First-principles data

[r2SCAN] hexagonal TiNbCN (P-6m2), V_{N}^{×} defect (next to 5 Ti), pure-element reservoirs, 36-atom supercell: formation enthalpy = 3.49 eV
[AM05] cubic YbNi4Au (F-43m), V_{Yb}^{×} defect, pure-element reservoirs, 24-atom supercell (remark: doubtful: it includes the strain energy of another functional's geometry): formation enthalpy = 4.60 eV
[r2SCAN+rVV10] orthorhombic MgMoO4 (Cmcm), V_{Mg}^{×} defect, pure-element reservoirs, 36-atom supercell (remark: doubtful: it includes the strain energy of another functional's geometry): formation enthalpy = 10.51 eV
[HSE06] trigonal KCdBiCl6 (P312), Cl_{i}^{×} defect, pure-element reservoirs, 27-atom supercell: formation enthalpy = 1.06 eV
[LDA] triclinic HgZn5S4Se2 (P1), V_{S}^{×} defect (site 4 of 4), pure-element reservoirs, 24-atom supercell (remark: doubtful: it includes the strain energy of another functional's geometry): formation enthalpy = 2.64 eV
[GAM] monoclinic Ba2Pd6SnSb (C2/m), V_{Ba}^{×} defect, pure-element reservoirs, 30-atom supercell (remark: doubtful: it includes the strain energy of another functional's geometry): formation enthalpy = 2.51 eV
[vdW-DF] tetragonal Nb6WZn (I4/mmm), V_{W}^{×} defect, pure-element reservoirs, 32-atom supercell (remark: doubtful: it includes the strain energy of another functional's geometry): formation enthalpy = 1.78 eV
[HSE06] rhombohedral Nb2Co3Cu (R-3m), Co_{Nb}^{×} defect, pure-element reservoirs, 24-atom supercell (remark: doubtful: it includes the strain energy of another functional's geometry): formation enthalpy = -9.65 eV
[PBEsol] rhombohedral Sr3SeF3 (R-3), V_{F}^{×} defect, pure-element reservoirs, 28-atom supercell: formation enthalpy = 6.17 eV
[SCAN+rVV10] orthorhombic Cu2GeSeTe2 (Cmc21), V_{Te}^{×} defect, pure-element reservoirs, 36-atom supercell (remark: doubtful: it includes the strain energy of another functional's geometry): formation enthalpy = 1.41 eV
[r2SCAN] monoclinic Ti10ZnSb5 (C2), V_{Sb}^{×} defect (next to 10 Ti), pure-element reservoirs, 32-atom supercell: formation enthalpy = 4.09 eV
[PBEsol] tetragonal Sr3YZn4 (P4/mmm), V_{Zn}^{×} defect (8-fold site), pure-element reservoirs, 32-atom supercell: formation enthalpy = 0.51 eV